[DFT (r2SCAN)] AlNiZr [Pnma]: spectral position of the reflectivity minimum = 480 nm, R at the reflectance dip = 45 %
[DFT (r2SCAN)] D03 Mg3Y: spectral position of the reflectivity minimum = 460 nm, R at the reflectance dip = 49 %
[DFT (r2SCAN)] In2ScZn [Cmcm]: spectral position of the reflectivity minimum = 420 nm, R at the reflectance dip = 53 %
[DFT (r2SCAN)] NiPd2Zr [P4/mmm]: spectral position of the reflectivity minimum = 450 nm, R at the reflectance dip = 59 %